{"compound": "ZrFe₆Ge₆(101̄1) surface", "space_group": "P6/mmm", "system": "7.6 Å slab", "method": "r²SCAN", "remark": "not the ground state; doubtful", "surface energy [J/m²]": 1.41}
{"compound": "Ti₆CuSe₂", "space_group": "P6̄2m", "method": "r²SCAN", "volume [Å³ per atom]": 15.7}
{"compound": "Nb₃WC₄", "space_group": "R3̄m", "system": "W-site Mo (Mo_W), 1 out of 4", "method": "PET-OMAD-S (machine-learned potential)", "substitution energy [eV]": -0.16}
{"compound": "La₂IrPt₃Ga₄", "space_group": "C222", "system": "Ga-site Pb (Pb_Ga) (site 2 of 3), 1 out of 12", "method": "HISS", "density of states within about 0.4 eV of the Fermi level [states/eV per atom]": 0.408}
{"compound": "PtAg3Cu4", "space_group": "Pmm2", "method": "r²SCAN", "lattice constant a [Å]": 3.849, "lattice constant b [Å]": 3.973, "lattice constant c [Å]": 7.423}
{"compound": "IrRuO4", "space_group": "P21/c", "method": "revTPSS", "remark": "doubtful: it includes the strain energy of another functional's geometry", "energy of mixing from RuO2 and IrO2 in the Pa-3 structure [meV/atom]": -10.92}
{"compound": "MnCO₃(001) surface", "space_group": "P2/c", "system": "11.6 Å slab", "method": "HSE", "remark": "not the ground state", "mean distance to the nearest neighbour [Å]": 1.448, "distance between the film's outermost nuclei [Å]": 10.30, "shortest distance between two atoms [Å]": 1.257}
{"compound": "Au8Ga3Sn2", "space_group": "C2/m", "system": "(100) surface, 20.0 Å film", "method": "HSE", "remark": "doubtful: it includes the strain energy of another functional's geometry", "surface energy [J/m²]": 0.71}
{"compound": "Ag₂BiSbSe₄", "space_group": "Imma", "system": "Se-site Te (Te_Se) (next to 3 Ag, 1 Bi and 2 Sb), 1 out of 16", "method": "GGA-PBEsol", "substitution energy [eV]": 0.30}
{"compound": "InGa₃N₂As₂", "space_group": "Cmm2", "system": "N-site O (O_N), 1 out of 8", "method": "GGA-PBEsol", "substitution energy [eV]": -2.60}
{"compound": "Cu3Sn", "space_group": "Pm-3m", "method": "MS-B86bl", "density of states within about 0.2 eV of the Fermi level [states/eV per atom]": 0.273, "mean Fermi velocity [10⁵ m/s]": 11.07}
{"compound": "V₅Pd₇(100) surface", "space_group": "C2/m", "system": "12.2 Å slab", "method": "HSE", "work function [eV]": 4.36}
{"compound": "Y₆Sb₅Se", "space_group": "C2/m", "system": "neutral N interstitial defect (Nᵢ), 36-atom host supercell, chemical potentials taken from the elemental phases", "method": "MS-PBEl", "remark": "doubtful: it includes the strain energy of another functional's geometry", "formation energy [eV]": 0.46}
{"compound": "GdVO₄(100) surface", "space_group": "I4₁/amd", "system": "3.6 Å slab", "method": "PBEsol+SOC", "net magnetic moment [μB per atom]": 1.16}
{"compound": "MnNi₅(100) surface", "space_group": "Cmmm", "system": "7.0 Å slab", "method": "GGA-PBEsol", "work function [eV]": 4.80}
{"compound": "CuBiIn₄Se₈", "space_group": "R3m", "system": "neutral missing In atom (v_In) (4-fold site), cell size N_atoms = 28", "method": "GGA-PBEsol", "remark": "doubtful: the moment doesn't fit the electron count, so bands are partly filled on this k-mesh", "net spin moment of the cell [μB]": 0.698, "largest spin moment on one atom [μB]": 0.086}